| crystal | space group | method | remark | result |
|---|---|---|---|---|
| Zr3CuAu2Ga3Sn3 | No. 2 | r²SCAN | without LO-TO splitting | top optical phonon 223 cm⁻¹ |
| VZrS3Te | No. 156 | HSE06+D3(BJ) | without LO-TO splitting | top optical phonon 382 cm⁻¹ |
| Mg4Ag3In | P4/mmm | SCAN+rVV10 | - | density of states within about 0.2 eV of the Fermi level 0.244 states/eV per atom |
| Ba3Sr3P3ICl2 | Cm | revTPSS | doubtful: it includes the strain energy of another functional's geometry | energy of formation -1.67 eV per atom |
| Ga5AlPAs5 | No. 156 | GGA-PBEsol | - | mean electron mass 0.09 electron masses |
| HfIr2B2 | No. 139 | GGA-PBEsol | - | lowest optical phonon at the zone centre (negative if imaginary) 104.2 cm⁻¹ |
| HfCoP | P-6m2 | GGA-PBEsol | - | elastic Debye temperature 395.9 K |
| ScNiAl | P-62m | r2SCAN+rVV10 | - | volume 15.6 Å³ per atom |